Simulation summary

GaSb (F-43m) with 6.25% of the Ga atoms replaced by Ge (1.1×10²¹ cm⁻³), without spin-orbit coupling, r2SCAN+rVV10 cell size and shape kept as before doping, periodically spaced neutral dopants; r²SCAN (remark: not checked against measurements); Ω_cell × rms electron–dopant matrix element M_kk′ for k and k′ 1.03 Å⁻¹ apart at 0.17 eV from the band edge: 96 eV Å³
2H-MoS2 (P63/mmc) with Se on 2.08% of the S sites (7.7×10²⁰ cm⁻³), bulk layered crystal, periodic array of neutral dopants, at the undoped r2SCAN+rVV10 lattice, no spin-orbit coupling; LAK on r2SCAN+rVV10 geometries (remark: not checked against measurements); Ω_cell × rms electron–dopant matrix element M_kk′ for k and k′ 1.32 Å⁻¹ apart at 0.00 eV from the band edge: 21 eV Å³